r2SCAN+rVV10 gives Lu:ZrO2 in the antipolar Pbca phase, 6.25 cation% Lu, with compensating V_O on 1.56% of O sites (in-plane lattice fixed to the polar phase's (001) plane at +2% biaxial strain, most stable orientation of this phase, one Zr30Lu2O63 special quasirandom structure) a mean Bader charge of Lu of 2.21 e, a mean Bader charge of Zr of 2.69 e and a mean Bader charge of O of -1.35 e.